Computed values

r²SCAN predicts that BaFe2Se4 [I4/m] (remark: not the ground state; doubtful) has a volume per atom of 23.3 Å3/atom. MACE-MPA-0 (machine-learned potential) gives Ta3NbP8 [P1] a volume per atom of 16.0 Å3/atom.